DFT results

LiCd2GaSe4 (I-4), Pb substituting for Li, 1 in 4
functional: HSE06
substitution energy: 3.6 eV